Simulation summary

Ca2Cu2ZrS5 (#12) by r2SCAN shifted to the HSE06 gap -> calculated absorption onset relative to the band gap 0.21 eV, photon energy hν at the 10 per micron onset of direct absorption 2.56 eV, optical absorption coefficient for vertical transitions at a wavelength of 589 nm 3.9 per μm, η_max of an ideal 0.5 μm thick solar cell (direct transitions only) 22.4 %
Ta10Ga6C (#162) by r2SCAN -> shear modulus 116 GPa, Young's modulus 293 GPa, Poisson's ratio (μ) 0.26, calculated density 13.8 g/cm^3, K 206 GPa, universal elastic anisotropy index 0.21
V5Mn4Pd (P4/mmm) by r2SCAN -> μ_0M_s 0.096 T, spin polarization at the Fermi level 24 %
Ca2GaTaO6 (C2/m) by r2SCAN -> ⟨V_Bader⟩(Ca) 11.7 Å3, ⟨V_Bader⟩(Ga) 6.7 Å3, ⟨V_Bader⟩(Ta) 8.7 Å3, ⟨V_Bader⟩(O) 12.8 Å3
CaNiNpO6 (#15) by r2SCAN+U -> distance between the nearest nickel and oxygen atoms 1.88 Å, distance between the nearest neptunium and oxygen atoms 1.95 Å, distance between the nearest calcium and oxygen atoms 2.35 Å
C9H17B10NO (#2) by r2SCAN+rVV10 -> ΔH_f -0.13 eV per atom
YNiGe2 (#71) by r2SCAN -> volume-normalized absorption cross section of a small nanosphere in water (400–700 nm) 14 μm²/μm³, volume-normalized absorption cross section of a small nanosphere in water (700–1350 nm) 5.7 μm²/μm³
Y8Rh5C12 (C2/m) by r2SCAN (remark: metallic, and in good metals electrons carry most of the heat) -> κ_e at 300 K (Wiedemann–Franz, PBEsol) 7.3 W/m·K, bulk modulus divided by modulus of rigidity 1.87, longitudinal wave speed c_L 5.66 km s⁻¹, v_t 3.16 km s⁻¹, mean sound velocity v_m 3.52 km s⁻¹, Debye characteristic temperature 428 K, lower limit of lattice thermal conductivity 1.1 W/m·K